compound	system	method	E$_{HOMO}$ vs. vacuum level on the side with the atom [eV]	LUMO energy relative to the vacuum level on the atom's side [eV]
Ni single atom on suspended monolayer h-BN with a single V_N defect	adsorbed state reached from the upper face, periodic substrate layer of 71 atoms	r2SCAN+rVV10	-3.69	-2.51